Calculated properties

crystal  symmetry  system  functional  remark  result
cation-deficient wurtzite AlN with 2.08% of cation sites vacant to compensate Zr on 6.25% of cation sites  -  (0001) film, 0% biaxial strain, Al$_{44}$Zr$_{3}$N$_{48}$ SQS cell, homogeneous polarization switching via the h-BN-like structure  DFT-PBEsol  the same calculation in r2SCAN+rVV10 missed its lab check; real films switch at far lower fields  intrinsic coercive field for forward switching, from the steepest slope of the energy path 27.7 MV/cm; theoretical intrinsic coercivity from the steepest slope of the polarization-reversal path, backward 27.7 MV/cm
OH-terminated amorphous HfO$_{2}$ (6.7 OH nm⁻²)  -  surface O atom (bonded to 3 Hf, and to Si of the adsorbate; 2.5 Å below the adsorbate-free surface's top heavy atom) beside intact adsorbed SiH2, 0.84 nm⁻² coverage  r2SCAN+rVV10  one small patch, and a learned potential made the glass; at best metastable, as a reacted form is lower; a bond of the surface opens  minimum bond distance r$_{min}$(O–Hf) 2.07 Å; longest O–Hf bond length 2.32 Å; surface–adsorbate O–Si bond length 1.86 Å
monoclinic InGaZnO$_{4}$  P2/m  substitutional S impurity at the O site (S$_{\mathrm{O}}$), Ga and Zn ordered in rows, charge 0, Cs symmetry, atom: the defect's S, with 1 Ga and 3 In as neighbours  DFT-r2SCAN  the structure may be metastable in r2SCAN  largest eigenvalue of the on-site force-constant matrix (all other atoms held fixed) 23.6 eV/Å²; self-force constant along the middle principal axis with the rest of the lattice frozen 10.6 eV/Å²; smallest eigenvalue of the on-site force-constant matrix with all other atoms held fixed 10.1 eV/Å²
paratellurite (TeO$_{2}$)  -  Ag at an interstitial site (Ag$_{\mathrm{i}}$)  DFT-r2SCAN  -  Bader charge of the Ag atom in charge state +3 1.02 e; Bader charge of the Ag atom in charge state +2 0.88 e; Bader charge of the Ag atom in charge state +1 0.62 e; Bader charge of the Ag atom in charge state -1 0.49 e
α-cristobalite SiO$_{2}$(101) with a single-silanol density of 4.9 nm⁻²  -  band of the Si-O stretch of OH bonded to Si (mixed with the bend of OH bonded to Si; motion of the slab's own bonds; the higher in wavenumber of 2 such; 4 modes per cell) at the reacting site after the step O-H* + Si(nPr)(OMe)3 → O-Si(nPr)(OMe)2* + MeOH, in-plane cell area of 1.6 nm²  rev-vdW-DF2  not checked against measurements; the product may have lower forms  per-cell infrared absorption intensity for light polarized normal to the surface 190 km/mol
Ge-Si bond breaking by acid hydrolysis (H$_{3}$O⁺, aqueous) in the Ge(SiH$_{3}$)$_{3}$-SiH$_{3}$ cluster model of SiGe  -  dissociative mechanism, 3 additional explicit waters, etchant concentration 1 mol/L  PBE0-D3(BJ)/SMD//B3LYP-D4  this method missed its lab check  G(reactant complex) − G(separated reactants) at 25 °C 30.1 kJ/mol; Gibbs energy of the first transition state relative to the separated reactants (Ge-Si breaks and 2 H transfers, 25 °C) 206.4 kJ/mol; G$_{rel}$ of the intermediate (bond cleaved without replacement, T = 25 °C, isolated reactants as zero) 174.2 kJ/mol; G(TS2) − ΣG(isolated reactants) for the Ge–O bond-forming step at 25 °C 195.7 kJ/mol; ΔG of the product complex vs. separated reactants (25 °C) 71.2 kJ/mol
gaseous SnMe3(acac)  -  name: (acetylacetonato)trimethyltin  binary-encounter-Bethe (BEB) theory on G0W0 levels//ωB97X-D3(BJ)  not checked against measurements  electron-impact total ionization cross section (TICS) at 70 eV 30.0 Å²; electron-impact total ionization cross section (TICS) at 100 eV 29.2 Å²; electron-impact total ionization cross section (TICS) at 200 eV 23.1 Å²; electron-impact total ionization cross section (TICS) at 500 eV 13.5 Å²; electron-impact total ionization cross section (TICS) at 1000 eV 8.18 Å²
amorphous In-Ga-Zn-O (In:Ga:Zn = 5:1:6)  -  O atom (bonded to 2 In, 1 Ga and 2 Zn; to 1 In, 1 Ga and 2 Zn without the defect; 2.61 Å from the defect) at interstitial H (charge +1; as a hydroxyl; nearest metals Zn at 2.4 Å, Ga at 2.5 Å, In at 2.7 Å, In at 2.7 Å and In at 3.0 Å)  LAK on r2SCAN geometries  such values missed their lab check; a learned potential made the glass; includes a lasting rearrangement of the glass  C_Q(¹⁷O) -2.13 MHz